Computed values

| compound | space group | case | theory | density of states within about 0.4 eV of the Fermi level [states/eV per atom] | spin polarisation near the Fermi level [%] | net spin moment of the cell [μB] | largest spin moment on one atom [μB] |
|---|---|---|---|---|---|---|---|
| rhombohedral ZrNi$_{3}$S$_{3}$ | R$\bar{3}$ | aluminum substitutional on nickel, 1 in 12 | PBEsol | 0.612 | -8.53 | 1.826 | 0.286 |